Compound & Space group & Case & Theory & Result \\
\hline
MgCuMn$_{3}$O$_{8}$ & C2/m & Sb$_{Mn}$ defect (site 1 of 2), sublattice concentration 1/6 & PBEsol & unit cell dimension a 10.45 Å; lattice parameter b 5.667 Å; unit-cell parameter c 5.791 Å; mean distance between the dopant and its 6 nearest neighbours 2.031 Å; volumetric strain based on volume per atom 7.813 % \\
In3Ga3Al2P8 & Pm & Si substituting for Ga (site 1 of 3), 1 in 6 & r2SCAN & unit cell dimension a 6.955 Å; lattice parameter b 3.966 Å; unit-cell parameter c 13.09 Å; mean distance between the dopant and its 4 nearest neighbours 2.304 Å; volumetric strain based on volume per atom -0.429 % \\
Hf2Ti2BiSb & I4mm & (100) surface, 5.9 Å film & r²SCAN+SOC & electronic density of states near the Fermi level (within about 0.2 eV) 1.237 states/eV per atom \\
ZnPd$_{5}$Hf & P4/mmm & neutral V$_\text{Hf}$ defect, 28-atom supercell & r2SCAN & electronic density of states near the Fermi level (within about 0.4 eV) 0.649 states/eV per atom \\